Computed values

Task: estimate the r²SCAN result for CuZnV2O7 (C2).
Answer: formation energy -2.06 eV per atom